With LAK on r²SCAN geometries, we obtain for an O atom (bonded to 3 Ga; 3.89 Å from the defect) at an O vacancy (charge 0; the missing O was bonded to 2 Ga; nearest metals Ga at 1.3 Å, Ga at 1.6 Å, Ga at 3.0 Å, Ga at 3.5 Å and Ga at 3.7 Å) in non-crystalline Ga$_2$O$_3$ (remark: such values missed their lab check; a learned potential made the glass; includes a lasting rearrangement of the glass) a ¹⁷O quadrupolar coupling constant C_Q of 4.77 MHz.
With HSE06 on r²SCAN geometries, we obtain for an O atom (bonded to 2 In and 1 Ga at 1.87 to 2.15 Å) in a-InGaZnO (In:Ga:Zn = 1:4:1) (melt-quench model no. 1, without defects) (remark: such values missed their lab check; a learned potential made the glass) a ¹⁷O quadrupolar coupling constant C_Q of 4.48 MHz.
Calculations on an O atom (bonded to 3 In and 1 Ga at 1.93 to 2.26 Å) in non-crystalline InGaZnO$_4$ (melt-quench model no. 8, without defects) with LAK on r²SCAN geometries (remark: such values missed their lab check; a learned potential made the glass) yield a ¹⁷O quadrupolar coupling constant C_Q of -2.07 MHz.
With r2SCAN, we obtain for an O atom (bonded to 2 In and 1 Ga at 1.83 to 2.12 Å) (the higher in coupling of 2 such) in amorphous In-Ga-O with In:Ga = 1:1 (melt-quench model no. 4, without defects) (remark: such values missed their lab check; a learned potential made the glass) a ¹⁷O quadrupolar coupling constant C_Q of 4.91 MHz and an asymmetry parameter of the nuclear quadrupole interaction of 0.40.
With r2SCAN, we obtain for an O atom (of a hydroxyl; neighbours Zn at 1.92 Å (which has 4 O), In at 2.18 Å (5 O); H at 0.990 Å; 0.99 Å from the defect) at interstitial H (charge +1; as a hydroxyl; nearest metals Zn at 2.4 Å, In at 2.5 Å, Ga at 2.5 Å, Ga at 2.5 Å and Zn at 2.6 Å) in a-InGaZnO (In:Ga:Zn = 2:1:2) (remark: such values missed their lab check; a learned potential made the glass) a ¹⁷O quadrupolar coupling constant C_Q of -5.06 MHz and an asymmetry parameter of the nuclear quadrupole interaction of 0.27.
Calculations on an O atom (bonded to 2 In, 1 Ga and 1 Zn; 3.72 Å from the defect) at an O vacancy (charge +2; the missing O was bonded to 3 In and 1 Zn; nearest metals In at 2.2 Å, In at 2.2 Å, In at 2.4 Å, Zn at 2.9 Å and In at 3.6 Å) in a-InGaZnO (In:Ga:Zn = 2:1:1) with LAK on r²SCAN geometries (remark: such values missed their lab check; a learned potential made the glass; includes a lasting rearrangement of the glass) yield a ¹⁷O quadrupolar coupling constant C_Q of 1.22 MHz.
Calculations on an O atom (bonded to 1 In and 3 Zn at 2.00 to 2.12 Å) in a-InGaZnO (In:Ga:Zn = 1:1:2) (melt-quench model no. 2, without defects) with r2SCAN (remark: such values missed their lab check; a learned potential made the glass) yield a ¹⁷O quadrupolar coupling constant C_Q of 4.45 MHz and an asymmetry parameter of the nuclear quadrupole interaction of 0.16.
With HSE06 on r²SCAN geometries, we obtain for an O atom (bonded to 2 In and 2 Zn; 2.69 Å from the defect) at interstitial H (charge +1; as a hydroxyl; nearest metals Zn at 2.5 Å, Zn at 2.5 Å, In at 2.8 Å, In at 2.9 Å and In at 3.1 Å) in amorphous In-Zn oxide (In:Zn = 1:1) (remark: such values missed their lab check; a learned potential made the glass) a ¹⁷O quadrupolar coupling constant C_Q of 3.69 MHz.
Calculations on an O atom (bonded to 2 In and 2 Zn; 3.42 Å from the defect) at an O vacancy holding one H (charge +1; as H on metal; the missing O was bonded to 2 In and 2 Zn; nearest metals In at 1.9 Å, Zn at 1.9 Å, In at 2.4 Å, Zn at 2.4 Å and Zn at 3.7 Å) in a-InGaZnO (In:Ga:Zn = 2:1:3) with HSE06 on r²SCAN geometries (remark: such values missed their lab check; a learned potential made the glass) yield a ¹⁷O quadrupolar coupling constant C_Q of -1.37 MHz.
With r²SCAN with semicore states, we obtain for an O atom (bonded to 2 In and 1 Zn at 1.91 to 2.11 Å) in a-InGaZnO (In:Ga:Zn = 3:1:2) (melt-quench model no. 5, without defects) (remark: such values missed their lab check; a learned potential made the glass) a ¹⁷O quadrupolar coupling constant C_Q of 5.55 MHz.
With LAK on r²SCAN geometries, we obtain for an O atom (bonded to 3 Ga; 3.42 Å from the defect) at an O vacancy holding two H (charge +2; as one H on metal and a hydroxyl; the missing O was bonded to 1 In, 2 Ga and 1 Zn; nearest metals Ga at 1.7 Å, Ga at 2.2 Å, In at 2.4 Å, Zn at 2.5 Å and Zn at 3.6 Å) in a-InGaZnO (In:Ga:Zn = 1:2:1) (remark: such values missed their lab check; a learned potential made the glass) a ¹⁷O quadrupolar coupling constant C_Q of 5.67 MHz.
With HSE06 on r²SCAN geometries, we obtain for an O atom (bonded to 1 In and 2 Ga at 1.84 to 2.29 Å) in amorphous In-Ga oxide (In:Ga = 3:1) (defect-free, quenched sample 4) (remark: such values missed their lab check; a learned potential made the glass) a ¹⁷O quadrupolar coupling constant C_Q of 5.96 MHz.
Calculations on an O atom (bonded to 1 In and 3 Zn; 3.76 Å from the defect) at an O vacancy (charge 0; the missing O was bonded to 3 In; nearest metals In at 1.8 Å, In at 1.9 Å, In at 2.3 Å, Zn at 3.1 Å and Zn at 3.2 Å) in amorphous In-Zn-O with In:Zn = 1:5 with LAK on r²SCAN geometries (remark: such values missed their lab check; a learned potential made the glass) yield a ¹⁷O quadrupolar coupling constant C_Q of -2.30 MHz.
With r²SCAN with semicore states, we obtain for an O atom (bonded to 1 In, 1 Ga and 1 Zn at 1.81 to 2.09 Å) in amorphous In-Ga-Zn oxide (In:Ga:Zn = 4:2:3) (defect-free, quenched sample 3) (remark: such values missed their lab check; a learned potential made the glass; the sign means little, as η is near 1) a ¹⁷O quadrupolar coupling constant C_Q of 5.00 MHz.
Calculations on an O atom (bonded to 1 Ga and 3 Zn; 2.98 Å from the defect) at an O vacancy holding one H (charge +1; as H on metal; the missing O was bonded to 3 Ga; nearest metals Ga at 1.7 Å, Ga at 2.0 Å, Ga at 2.7 Å, Zn at 3.2 Å and Zn at 3.2 Å) in amorphous Ga-Zn-O with Ga:Zn = 1:1 with r2SCAN (remark: such values missed their lab check; a learned potential made the glass) yield a ¹⁷O quadrupolar coupling constant C_Q of 2.39 MHz and an asymmetry parameter of the nuclear quadrupole interaction of 0.61.
Calculations on an O atom (bonded to 2 Ga and 1 Zn; 3.44 Å from the defect) at interstitial H (charge -1; as H on metal; nearest metals Ga at 1.5 Å, Zn at 2.6 Å, Ga at 3.0 Å, Ga at 3.0 Å and Ga at 3.1 Å) in a-InGaZnO (In:Ga:Zn = 1:3:2) with HSE06 on r²SCAN geometries (remark: such values missed their lab check; a learned potential made the glass; usually not the lowest form at this charge) yield a ¹⁷O quadrupolar coupling constant C_Q of 5.00 MHz.